[r²SCAN+rVV10] Sn2Ge2Sb5 (space group P6/mmm): theoretical VBM–CBM gap = 0.00 eV
[r²SCAN+rVV10] Mg5SiP2 (space group Pmmn, #59): theoretical VBM–CBM gap = 0.80 eV
[DFT (r2SCAN)] RuN2 (space group Pnnm): theoretical VBM–CBM gap = 0.00 eV
[r²SCAN+rVV10] GeSi (space group Pmma, #51): theoretical VBM–CBM gap = 0.52 eV; vs experiment: Si0.5Ge0.5 (alloy, amorphous): optical gap = 1.43 eV (film, hydrogenated a-Si,Ge:H, about 50 at.% Ge, magnetron sputtered, Tauc plot)